Calculations on Ti₆Si₂CF₆ (P3̄1m) with rev-vdW-DF2 (remark: doubtful: the cell and its end members may not have kept one structure) yield an energy of mixing from Ti2CF2 and Ti2SiF2 in the P-3m1 structure of 124.2 meV/atom.